Formula & Case & Functional & Remark & Harmonic wavenumber [cm-1] \\
\hline
α-cristobalite SiO2(101) with 4.9 single silanols per nm² & gain peak (mostly the antisymmetric C-H stretch of CH3 bonded to N; the higher in wavenumber of 2 such) in the infrared difference spectrum (after less before, reacting groups only, field normal to the surface, 20 cm-1 line width) of the step B-O-H* + Hf(NMe2)4 → B-O-Hf(NMe2)3* + HNMe2 (earlier: BCl3 binds at O-H and loses Cl as HCl, then H2O replaces the grafted group's Cl with OH, releasing HCl (twice)), 1.6 nm² cell & r2SCAN+rVV10 & such values missed their lab check in r2SCAN+rVV10; the product may have lower forms & 3048 \\
(0001) surface of β-Si$_{3}$N$_{4}$ bearing 6.0 NH$_{2}$ and 6.0 NH per square nanometer & band of the antisymmetric N-H stretch of NH2 bonded to Hf (the higher in wavenumber of 2 such; one mode per cell) at the reacting site after the step N-H* + N-Hf(NH2)3* → (N)2Hf(NH2)2* + NH3 (earlier: HfCl4 binds at N-H and loses Cl as HCl, then NH3 replaces the grafted group's Cl with NH2, releasing HCl (three times)), cell area 1.5 nm² & DFT (PBEsol) & such values missed their lab check in r2SCAN+rVV10; the product may have lower forms & 3520 \\